Computed values

Crystal  Space group  Case  Theory  V/N [Å³ per atom]
cobalt monosilicide  #194  from an initial WZ structure  r²SCAN  14
HfZrVN3  #164  P-3m1 atomic arrangement with 0% mixed pairs  LDA  10
CoPdPAs  #25  -  r²SCAN  15
ZrWN2  #166  -  MACE-MPA-0 (machine-learned potential)  11